First-principles data

Crystal; System; Functional; Calculated VBM–CBM gap [eV]
zinc-blende MgS; structure from r2SCAN relaxation; evGW0; 5.8